Computed values

## monoclinic HfO2(010) between W(110) electrodes, W atom (bonded to 1 O at 2.02 Å and 9 W at 2.59 to 3.29 Å; in the electrode's outer plane) in a stack
r2SCAN ΔSCF results
remark: atoms' shifts narrowly missed their lab check; one small model of the interface
core-level W 4f7/2 binding energy (from the Fermi level, calibrated to one measured line): 31.39 eV
core-level W 4f binding-energy shift (relative to the mean line inside the electrode): 0.36 eV

## reaction chain-C6* → 2 CCC* on Co/Si-terminated CoSi(100), chain-C6: a chain of bare carbon atoms
r2SCAN+rVV10//rev-vdW-DF2 results
remark: not checked against measurements; the slab's lower magnetic state isn't used
reaction energy (each species adsorbed separately): -0.09 eV

## AB-type thermal ALD process for Al₃Ta (A = Ta((CH₃)₃CN)(N(CH₃)₂)3, B = Al(CH₃)₃) on Al₃Ta(110) with Al termination, doses: 10 Pa for 2 s then 100 Pa for 10 s, with 5 s purges
a mean-field microkinetic model on RPBE//rev-vdW-DF2 (worse than guessing on published processes) results
remark: this model missed its lab check; growth from the precursor alone may be false; the model has no sink for the precursor's carbon, so any that stays limits growth; no growth of Al3Ta; that may be false, as this functional puts deposition too far uphill
net Al growth per cycle (100 °C): 0.00 atoms/nm²
net Ta growth per cycle (100 °C): 0.00 atoms/nm²
net Al growth per cycle (200 °C): 0.00 atoms/nm²
net Ta growth per cycle (200 °C): 0.00 atoms/nm²

## clean Ru(0001), reaction [C5H9O2]* + Ru(tmm)(CO)3 → [C5H9O2]Ru(tmm)(CO)2* + CO (Ru(tmm)(CO)3 = tricarbonyl(trimethylenemethane)ruthenium) at a full inhibitor layer of pivalic acid (bound by tBuCOOH → C5H9O2* + ½ H2; 3.8 per nm²), less one molecule per cell,, simulation cell cross-section 1.57 nm²
rev-vdW-DF2//r2SCAN+rVV10 results
remark: not checked against measurements; from a constrained structure, not a true saddle; the products lie above the transition state
transition-state energy (relative to the separated reactants): 0.64 eV

## amorphous HfO2 with 6.7 OH per nm², reaction O-H* + HfCp2Cl2 → O-Hf(C5H5)2Cl* + HCl (HfCp2Cl2 = dichlorobis(cyclopentadienyl)hafnium) at a full inhibitor layer of aniline (bound by aniline + OH* → C6H6N* + H2O; 4.2 per nm²), 1.19 nm² cell, gas at 10 Pa
transition-state theory on HSE06-D3(BJ)//r2SCAN+rVV10 results
remark: not checked against measurements; from a constrained structure, not a true saddle; one patch of a glass that a learned potential made; with estimated vibrations
log10 of the rate constant of the reaction from the adsorbed state in s⁻¹ (250 °C): -28.8

## ZnS (space group F-43m), slip by 1/2[1-10] on (111), in the glide set
r²SCAN results
remark: not checked against measurements
unstable stacking fault energy (also relaxed sideways): 774 mJ/m²
fraction of the slip at the energy's maximum (also relaxed sideways): 0.75

## amorphous multicomponent oxide with In, Ga and Zn cations in a mole ratio of 2:1:1, Ga atom (neighbours O at 1.85, 1.87, 1.89 and 2.08 Å; H at 1.76 Å; nearest metal In at 3.12 Å; 1.76 Å from the defect) at interstitial H (charge -1; as H on metal; nearest metals Ga at 1.8 Å, In at 2.1 Å, Zn at 2.6 Å, Zn at 2.7 Å and In at 3.0 Å)
LAK ΔSCF on r2SCAN geometries results
remark: not checked against measurements; a learned potential made the glass; usually not the lowest form at this charge; without the cell's charged background, about 0.2 eV higher per unit of positive charge
core-level Ga 2p binding-energy shift (relative to its element's mean in the defect-free film): -0.27 eV

## reactant complex of the gas-phase protolysis Ni(acac)2 + CH3OH → Ni(CH3O)(acac) + Hacac, triplet; Hacac: acetylacetone (enol), acac: acetylacetonate
r2SCAN-D4//ωB97X-D3(BJ) (ωB97X-V for some structures) results
remark: not checked against measurements; a ground state's spin is unsure
enthalpy at 298 K relative to the separated reactants: -61.8 kJ/mol

## amorphous SiO₂ with 4.1 OH/nm², reaction [C6H6N]* + MoO2Cl2 → Cl* + [C6H6N]MoO2Cl at a full inhibitor layer of aniline (bound by aniline + OH* → C6H6N* + H2O; 3.4 per nm²), less one molecule per cell,, simulation cell cross-section 1.45 nm²
optB88-vdW//r2SCAN+rVV10 results
remark: not checked against measurements; one patch of a glass that a learned potential made; the slab has a lower form
transition-state energy (relative to the separated reactants): 0.71 eV
activation barrier (from the adsorbed state): 1.52 eV
reaction energy (from the separated reactants to the adsorbed products): -0.12 eV
reaction energy (from the separated reactants to the separated products): 0.84 eV

## reaction 2 NH* → NH2* + N* on Hf/N-terminated HfN(100)
harmonic transition-state theory on rev-vdW-DF2 results
remark: this method missed its lab check on barriers; the program warned about an electronic state; a lower minimum lies just before the saddle
log10 of the forward rate constant in s⁻¹ (200 °C, per site at unit coverages): 5.0
log10 of the forward rate constant in s⁻¹ (300 °C, per site at unit coverages): 6.1
log10 of the forward rate constant in s⁻¹ (400 °C, per site at unit coverages): 6.9

## aqueous hydrolysis of the silicon model compound SiH(SiH₃)₂-SiH₃ at the Si-Si bond, direct pathway with no adduct intermediate, in pure water, 3 extra water molecules treated explicitly
ωB97M-V/SMD//B3LYP-D4 results
remark: this method missed its lab check
gas-phase electronic part of the Gibbs energy barrier at 25 °C: 173.7 kJ/mol
continuum solvation part of the Gibbs energy barrier at 25 °C: -71.6 kJ/mol
zero-point part of the Gibbs energy barrier at 25 °C: -1.1 kJ/mol
thermal enthalpy part of the Gibbs energy barrier at 25 °C: 0.9 kJ/mol
entropic (-TΔS) part of the Gibbs energy barrier at 25 °C: 39.4 kJ/mol

## a Ga vacancy with added H near the interface of amorphous HfO2 on amorphous InGa3Zn2O8, 3.0 Å into the amorphous InGa3Zn2O8 from interface 1
TASK results
remark: one site in one model; one charge is only metastable; the glass itself may hold the carrier; the passivant doesn't stay bonded at the defect; the defect moves or rebonds away from this site; includes a wider rearrangement of the stack; an unsure charge correction; the same calculation in HSE06 missed its lab check
transition level above valence band of amorphous InGa3Zn2O8 (+4/+3): -0.36 eV